Calculated properties

We ran PBEsol on cubic W$_{2}$ZnSe$_{4}$ in No. 227 and found that its minimum optical phonon frequency ω$_{min}$ at the Γ point (imaginary modes negative) is -256.4 cm^-1.